Simulation summary

We ran PET-OMAD-S+D3(BJ) (machine-learned potential) on InGa3As4 [Amm2] and found that its mean atomic volume is 23.3 Å^3/atom. We ran PBEsol on As1 Ga3 N3 Sb1 [#8] (remark: doubtful: the gap is so narrow that the bands may be crossed or inverted) and found that its computed VBM–CBM gap is 0.04 eV.